scalar-relativistic r2SCAN predicts that the Be–Sn pair (neutral atoms, isolated) (lowest electronic state found, classical scattering by the repulsive part of the potential, Sn striking Be at rest, by laboratory energy) (remark: not checked against measurements) has a nuclear stopping cross section (at 1417 eV) of 461 eV Å², a nuclear stopping cross section (at 4252 eV) of 755 eV Å², a nuclear stopping cross section (at 14172 eV) of 1100 eV Å² and a nuclear stopping cross section (at 42517 eV) of 1360 eV Å². scalar-relativistic r2SCAN predicts that an isolated pair of neutral Br and Rh atoms (lowest electronic state found, classical scattering by the repulsive part of the potential, Br striking Rh at rest, by laboratory energy) (remark: not checked against measurements) has a nuclear stopping cross section (at 178 eV) of 393 eV Å², a nuclear stopping cross section (at 533 eV) of 773 eV Å², a nuclear stopping cross section (at 1776 eV) of 1420 eV Å² and a nuclear stopping cross section (at 5329 eV) of 2230 eV Å². scalar-relativistic r2SCAN predicts that the Kr–Os pair (neutral atoms, isolated) (lowest electronic state found, classical scattering by the repulsive part of the potential, Kr striking Os at rest, by laboratory energy) (remark: not checked against measurements) has a nuclear stopping cross section (at 144 eV) of 304 eV Å², a nuclear stopping cross section (at 432 eV) of 593 eV Å², a nuclear stopping cross section (at 1441 eV) of 1120 eV Å² and a nuclear stopping cross section (at 4322 eV) of 1860 eV Å². scalar-relativistic r2SCAN predicts that an isolated pair of neutral V and Re atoms (lowest electronic state found, classical scattering by the repulsive part of the potential, V striking Re at rest, by laboratory energy) (remark: not checked against measurements) has a nuclear stopping cross section (at 127 eV) of 164 eV Å², a nuclear stopping cross section (at 382 eV) of 331 eV Å², a nuclear stopping cross section (at 1274 eV) of 648 eV Å² and a nuclear stopping cross section (at 3821 eV) of 1060 eV Å². scalar-relativistic r2SCAN gives the Ba–Pt pair (neutral atoms, isolated) (lowest electronic state found, classical scattering by the repulsive part of the potential, Pt striking Ba at rest, by laboratory energy) (remark: not checked against measurements) a nuclear stopping cross section (at 242 eV) of 657 eV Å², a nuclear stopping cross section (at 726 eV) of 1340 eV Å², a nuclear stopping cross section (at 2421 eV) of 2670 eV Å² and a nuclear stopping cross section (at 7262 eV) of 4500 eV Å². scalar-relativistic r2SCAN gives the Li–V pair (neutral atoms, isolated) (lowest electronic state found, classical scattering by the repulsive part of the potential, V striking Li at rest, by laboratory energy) (remark: not checked against measurements) a nuclear stopping cross section (at 834 eV) of 274 eV Å², a nuclear stopping cross section (at 2502 eV) of 393 eV Å², a nuclear stopping cross section (at 8340 eV) of 520 eV Å² and a nuclear stopping cross section (at 25021 eV) of 560 eV Å². scalar-relativistic r2SCAN gives the Na–Ge pair (neutral atoms, isolated) (lowest electronic state found, classical scattering by the repulsive part of the potential, Ge striking Na at rest, by laboratory energy) (remark: not checked against measurements) a nuclear stopping cross section (at 416 eV) of 435 eV Å², a nuclear stopping cross section (at 1248 eV) of 776 eV Å², a nuclear stopping cross section (at 4159 eV) of 1240 eV Å² and a nuclear stopping cross section (at 12478 eV) of 1690 eV Å². scalar-relativistic r2SCAN predicts that the In–Cs pair (neutral atoms, isolated) (lowest electronic state found, classical scattering by the repulsive part of the potential, Cs striking In at rest, by laboratory energy) (remark: not checked against measurements) has a nuclear stopping cross section (at 216 eV) of 636 eV Å², a nuclear stopping cross section (at 647 eV) of 1200 eV Å², a nuclear stopping cross section (at 2158 eV) of 2260 eV Å² and a nuclear stopping cross section (at 6473 eV) of 3630 eV Å². scalar-relativistic r2SCAN gives the Mg–Ir pair (neutral atoms, isolated) (lowest electronic state found, classical scattering by the repulsive part of the potential, Mg striking Ir at rest, by laboratory energy) (remark: not checked against measurements) a nuclear stopping cross section (at 113 eV) of 84.1 eV Å², a nuclear stopping cross section (at 338 eV) of 155 eV Å², a nuclear stopping cross section (at 1126 eV) of 268 eV Å² and a nuclear stopping cross section (at 3379 eV) of 404 eV Å². scalar-relativistic r2SCAN gives the Ta–Bi pair (neutral atoms, isolated) (lowest electronic state found, classical scattering by the repulsive part of the potential, Bi striking Ta at rest, by laboratory energy) (remark: not checked against measurements) a nuclear stopping cross section (at 215 eV) of 651 eV Å², a nuclear stopping cross section (at 646 eV) of 1270 eV Å², a nuclear stopping cross section (at 2155 eV) of 2470 eV Å² and a nuclear stopping cross section (at 6465 eV) of 4310 eV Å². scalar-relativistic r2SCAN gives the Ru–Te pair (neutral atoms, isolated) (lowest electronic state found, classical scattering by the repulsive part of the potential, Ru striking Te at rest, by laboratory energy) (remark: not checked against measurements) a nuclear stopping cross section (at 179 eV) of 476 eV Å², a nuclear stopping cross section (at 538 eV) of 926 eV Å², a nuclear stopping cross section (at 1792 eV) of 1720 eV Å² and a nuclear stopping cross section (at 5376 eV) of 2810 eV Å². scalar-relativistic r2SCAN gives the Ni–Ta pair (neutral atoms, isolated) (lowest electronic state found, classical scattering by the repulsive part of the potential, Ta striking Ni at rest, by laboratory energy) (remark: not checked against measurements) a nuclear stopping cross section (at 408 eV) of 596 eV Å², a nuclear stopping cross section (at 1225 eV) of 1190 eV Å², a nuclear stopping cross section (at 4083 eV) of 2340 eV Å² and a nuclear stopping cross section (at 12249 eV) of 3960 eV Å². scalar-relativistic r2SCAN gives an isolated pair of neutral He and Bi atoms (lowest electronic state found, classical scattering by the repulsive part of the potential, He striking Bi at rest, by laboratory energy) (remark: not checked against measurements) a nuclear stopping cross section (at 102 eV) of 7.61 eV Å², a nuclear stopping cross section (at 306 eV) of 11.6 eV Å², a nuclear stopping cross section (at 1019 eV) of 16.4 eV Å² and a nuclear stopping cross section (at 3057 eV) of 19.4 eV Å². scalar-relativistic r2SCAN predicts that the K–Cr pair (neutral atoms, isolated) (lowest electronic state found, classical scattering by the repulsive part of the potential, Cr striking K at rest, by laboratory energy) (remark: not checked against measurements) has a nuclear stopping cross section (at 233 eV) of 374 eV Å², a nuclear stopping cross section (at 699 eV) of 642 eV Å², a nuclear stopping cross section (at 2330 eV) of 1090 eV Å² and a nuclear stopping cross section (at 6990 eV) of 1530 eV Å². scalar-relativistic r2SCAN predicts that the Co–Rh pair (neutral atoms, isolated) (lowest electronic state found, classical scattering by the repulsive part of the potential, Co striking Rh at rest, by laboratory energy) (remark: not checked against measurements) has a nuclear stopping cross section (at 157 eV) of 271 eV Å², a nuclear stopping cross section (at 472 eV) of 526 eV Å², a nuclear stopping cross section (at 1573 eV) of 1000 eV Å² and a nuclear stopping cross section (at 4718 eV) of 1640 eV Å². scalar-relativistic r2SCAN gives the Nb–Tl pair (neutral atoms, isolated) (lowest electronic state found, classical scattering by the repulsive part of the potential, Nb striking Tl at rest, by laboratory energy) (remark: not checked against measurements) a nuclear stopping cross section (at 145 eV) of 352 eV Å², a nuclear stopping cross section (at 436 eV) of 672 eV Å², a nuclear stopping cross section (at 1455 eV) of 1290 eV Å² and a nuclear stopping cross section (at 4364 eV) of 2150 eV Å².